DFT results

Crystal	Symmetry	Case	Theory	Remark	Result
TaNb3O10	Pm	-	HSE06	-	calculated band gap 4.0 eV
PtPS	P2_13, no. 198	Cl-for-S substitution, 1 out of 16	r²SCAN+SOC	-	density of states within about 0.4 eV of the Fermi level 0.430 states/eV per atom
Ru2Co2CuAl5(110)	P4/mmm, no. 123	8.4-Å-thick slab	HSE06	-	density of states within about 0.2 eV of the Fermi level 0.368 states/eV per atom
Co4CuSe8	F-43m, no. 216	-	HSE06	doubtful: it includes the strain energy of another functional's geometry	formation energy -0.3 eV per atom
NbW2	P-3m1, no. 164	-	r²SCAN	-	lattice constant a 4.540 Å; lattice constant c 2.772 Å; density 15.46 g/cm³; mean distance to the nearest neighbour 2.772 Å; shortest distance between two atoms 2.772 Å
Mg3Y3IrPt2	P31m, no. 157	-	r²SCAN	-	lattice constant a 7.317 Å; lattice constant c 4.083 Å
V4C2PS	P-6m2, no. 187	neutral S monovacancy, 32-atom host supercell	HSEsol	-	density of states within about 0.4 eV of the Fermi level 0.398 states/eV per atom
SrPd2Au4(100)	I4/mmm, no. 139	3.5-Å-thick slab	HSE06	-	work function 5.3 eV